Q: What does HSE give for a nearest-neighbor F(O)–In(Sn) pair in rutile SnO2 (P42/mnm) (charge +1, spin 1/2, about Cs symmetry, nucleus: Sn with 6 O at 2.01 to 2.18 Å, 2.18 Å from the atom with the most spin) (remark: the isotropic part lacks core polarization)?
A: The tin-119 hyperfine tensor eigenvalue with the smallest absolute value is 97.9 MHz, the ¹¹⁹Sn HFC tensor principal value (second largest in magnitude) is 104 MHz and the largest-magnitude principal value of the ¹¹⁹Sn hyperfine tensor is 118 MHz.